Task: estimate the r²SCAN+rVV10 result for UP2Se6 (P42/m).
Answer: formation energy -0.60 eV/atom

Q: What does DFT-r2SCAN give for Ti$_{4}$AsN$_{2}$ (Cmcm, No. 63)?
A: The formation energy is -1.49 eV/atom.

Q: What does r²SCAN+rVV10 give for C$_{17}$H$_{15}$N$_{3}$O$_{4}$S (P-1, No. 2)?
A: The formation energy is -0.11 eV/atom.

Q: What does DFT-r2SCAN give for LaY$_{2}$Pd$_{2}$ (P4/mbm, No. 127)?
A: The formation energy is -0.66 eV/atom.

Q: What does DFT-r2SCAN give for Mg2Pd3Au3 (Pmmm)?
A: The formation energy is -0.56 eV/atom.

Q: What does DFT-r2SCAN give for Mg$_{5}$Ag$_{4}$ (I4/mmm, No. 139)?
A: The formation energy is -0.15 eV/atom.

Task: estimate the DFT-r2SCAN result for Sc$_{6}$RuSn$_{2}$ (P-62m, No. 189).
Answer: formation energy -0.59 eV/atom

Q: What does DFT-r2SCAN give for SrGe$_{2}$O$_{5}$ (Cmce, No. 64)?
A: The formation energy is -2.24 eV/atom.

Task: estimate the DFT-r2SCAN result for Ti$_{3}$SnH (Pm-3m, No. 221).
Answer: formation energy -0.44 eV/atom

Task: estimate the DFT-r2SCAN result for Sc$_{2}$Mn$_{2}$Ga$_{2}$C (C2/m, No. 12).
Answer: formation energy -0.53 eV/atom

Q: What does r²SCAN+U give for Cu$_{3}$MgFe$_{4}$O$_{12}$ (Im-3, No. 204)?
A: The formation energy is -1.27 eV/atom.

Q: What does r²SCAN+U give for Ra6NpO8 (Fm-3m)?
A: The formation energy is -2.83 eV/atom.

Task: estimate the r²SCAN+rVV10 result for SrCdGeSe4 (Ama2).
Answer: formation energy -1.05 eV/atom

Task: estimate the DFT-r2SCAN result for Na$_{2}$TiSnF$_{8}$ (Cmmm, No. 65).
Answer: formation energy -3.11 eV/atom

Task: estimate the DFT-r2SCAN result for IrNb$_{3}$(PO$_{4}$)$_{6}$ (R3, No. 146).
Answer: formation energy -2.43 eV/atom

Task: estimate the r²SCAN+U result for Cs3NpO2Cl4 (C2/c).
Answer: formation energy -2.52 eV/atom
Experiment gives Cs3NpO2Cl4 (phase not stated) a formation enthalpy of -2449.1 kJ/mol (298.15 K).